First-principles data

amorphous InZnO_x (In/Zn = 1/5), O atom (neighbours Zn at 1.91 Å (which has 2 O), Zn at 2.00 Å (4 O), Zn at 2.09 Å (4 O), In at 2.24 Å (6 O); 2.84 Å from the defect) at an O vacancy (charge 0; the missing O was bonded to 1 In and 3 Zn; nearest metals Zn at 1.3 Å, Zn at 1.5 Å, Zn at 2.1 Å, In at 2.6 Å and In at 3.4 Å) / r²SCAN with half a core hole (remark: such values missed their lab check; a learned potential made the glass; includes a lasting rearrangement of the glass) / shift of the onset of the O K-edge absorption (relative to the same atom without the defect): -0.19 eV / shift of the centroid of the O K-edge absorption (relative to the same atom without the defect): -0.28 eV
amorphous GaZnO_x (Ga/Zn = 2/1), O atom (of a hydroxyl; neighbours Ga at 1.89 Å (which has 4 O), Ga at 2.14 Å (5 O); H at 0.979 Å; 0.98 Å from the defect) at interstitial H (charge +1; as a hydroxyl; nearest metals Ga at 2.3 Å, Ga at 2.6 Å, Ga at 2.7 Å, Ga at 3.1 Å and Ga at 3.3 Å) / r²SCAN with a full core hole (remark: such values missed their lab check; a learned potential made the glass; includes a lasting rearrangement of the glass) / shift of the onset of the O K-edge absorption (relative to the same atom without the defect): 1.08 eV / shift of the centroid of the O K-edge absorption (relative to the same atom without the defect): 0.70 eV
In-Ga-Zn oxide (amorphous, 3:2:1 metal atomic ratio), O atom (of those within 4 Å) whose 1s level changes most at an O vacancy (charge +2) / r²SCAN with a full core hole (remark: such values missed their lab check; a learned potential made the glass; some sites aren't minima in HSE06; some sites include a lasting rearrangement of the glass) / shift of the onset of the O K-edge absorption (relative to the same atom without the defect, mean over 36 sites): -0.20 eV / shift of the onset of the O K-edge absorption (relative to the same atom without the defect, lowest of 36 sites): -1.77 eV / shift of the onset of the O K-edge absorption (relative to the same atom without the defect, highest of 36 sites): 0.84 eV / scatter (1σ) of the shift of the onset of the O K-edge absorption (over 36 sites): 0.52 eV / shift of the onset of the O K-edge absorption (relative to the same atom without the defect, mean over the 4 sites where it's bonded to 2 In and 1 Ga): -0.31 eV / shift of the onset of the O K-edge absorption (relative to the same atom without the defect, mean over the 5 sites where it's bonded to 2 In, 1 Ga and 1 Zn): 0.01 eV
amorphous In-Ga-Zn oxide (In:Ga:Zn = 2:1:3), O atom (neighbours Zn at 1.87 Å (which has 3 O), Zn at 1.98 Å (4 O), Zn at 2.04 Å (4 O), Zn at 2.07 Å (5 O); 2.93 Å from the defect) at an O vacancy (charge +2; the missing O was bonded to 2 Ga and 1 Zn; nearest metals Ga at 1.4 Å, Zn at 2.2 Å, Ga at 2.5 Å, Zn at 2.7 Å and Zn at 2.8 Å) / r²SCAN with a full core hole (remark: such values missed their lab check; a learned potential made the glass; includes a lasting rearrangement of the glass) / shift of the onset of the O K-edge absorption (relative to the same atom without the defect): 0.21 eV / shift of the centroid of the O K-edge absorption (relative to the same atom without the defect): -0.40 eV
amorphous GaZnO_x (Ga/Zn = 1/1), O atom (neighbours Ga at 1.75 Å (which has 3 O), Zn at 1.89 Å (4 O), Zn at 1.91 Å (4 O); 3.47 Å from the defect) at an O vacancy (charge +2; the missing O was bonded to 2 Ga and 1 Zn; nearest metals Zn at 2.0 Å, Ga at 2.2 Å, Ga at 2.9 Å, Zn at 3.3 Å and Ga at 3.5 Å) / r²SCAN with half a core hole (remark: such values missed their lab check; a learned potential made the glass) / shift of the onset of the O K-edge absorption (relative to the same atom without the defect): -0.50 eV / shift of the centroid of the O K-edge absorption (relative to the same atom without the defect): -0.04 eV
In-Ga-Zn oxide (amorphous, 4:2:3 metal atomic ratio), O atom (neighbours In at 2.11 Å (which has 5 O), In at 2.11 Å (5 O), In at 2.12 Å (5 O); 2.59 Å from the defect) at an O vacancy (charge +2; the missing O was bonded to 4 In; nearest metals In at 2.3 Å, In at 2.5 Å, In at 2.6 Å, Zn at 3.2 Å and In at 3.4 Å) / LAK with a full core hole on r²SCAN geometries (remark: such values missed their lab check; a learned potential made the glass) / shift of the onset of the O K-edge absorption (relative to the same atom without the defect): -0.03 eV / shift of the centroid of the O K-edge absorption (relative to the same atom without the defect): -0.07 eV
In-Ga-Zn oxide (amorphous, 3:1:2 metal atomic ratio), O atom (of those within 4 Å) whose 1s level changes most at an O vacancy (charge 0) / r²SCAN with half a core hole (remark: such values missed their lab check; a learned potential made the glass; some sites may ionize in a larger cell; some sites include a lasting rearrangement of the glass) / shift of the onset of the O K-edge absorption (relative to the same atom without the defect, mean over 24 sites): -0.43 eV / shift of the onset of the O K-edge absorption (relative to the same atom without the defect, lowest of 24 sites): -1.55 eV / shift of the onset of the O K-edge absorption (relative to the same atom without the defect, highest of 24 sites): 0.16 eV / scatter (1σ) of the shift of the onset of the O K-edge absorption (over 24 sites): 0.39 eV / shift of the onset of the O K-edge absorption (relative to the same atom without the defect, mean over the 5 sites where it's bonded to 3 In and 1 Zn): -0.31 eV / shift of the onset of the O K-edge absorption (relative to the same atom without the defect, mean over the 5 sites where it's bonded to 1 In, 1 Ga and 2 Zn): -0.61 eV
amorphous InGaZnO₄ cooled from the melt at 3 K/ps, O atom (neighbours Ga at 1.88 Å (which has 4 O), Ga at 2.03 Å (5 O), In at 2.12 Å (5 O); 2.09 Å from the defect) at an O vacancy (charge +2; the missing O was bonded to 1 In, 1 Ga and 2 Zn; nearest metals Ga at 1.9 Å, In at 2.1 Å, Zn at 2.5 Å, Zn at 2.5 Å and In at 3.7 Å) / LAK with a full core hole on r²SCAN geometries (remark: such values missed their lab check; a learned potential made the glass) / shift of the onset of the O K-edge absorption (relative to the same atom without the defect): -0.27 eV / shift of the centroid of the O K-edge absorption (relative to the same atom without the defect): 0.01 eV